DFT (r2SCAN) run on MnAl31O47F [P1] finished: rigidity modulus = 154 GPa, modulus of elasticity in tension = 382 GPa
DFT (r2SCAN) run on orthorhombic TaWSi3P [Amm2] finished: rigidity modulus = 163 GPa, modulus of elasticity in tension = 387 GPa
DFT (r2SCAN) run on monoclinic PbZrO4 [P2/c] finished: rigidity modulus = 61 GPa, modulus of elasticity in tension = 161 GPa
r2SCAN+rVV10 run on Cs8Mg3Cd9Te4S12 [Pc] finished: rigidity modulus = 11 GPa, modulus of elasticity in tension = 29 GPa
DFT (r2SCAN) run on orthorhombic Ag2BiCuAl4O12 [Pmmm] finished: rigidity modulus = 136 GPa, modulus of elasticity in tension = 337 GPa
DFT-PBEsol run on tetragonal NaTi3Ru3AlTe [I-4m2] finished: rigidity modulus = 50 GPa, modulus of elasticity in tension = 126 GPa
DFT (r2SCAN) run on Zr4Mn3Fe3Co2 [P-6m2] finished: rigidity modulus = 79 GPa, modulus of elasticity in tension = 193 GPa
r2SCAN+rVV10 run on orthorhombic copper aluminum disulfide [Pmc21] finished: rigidity modulus = 37 GPa, modulus of elasticity in tension = 97 GPa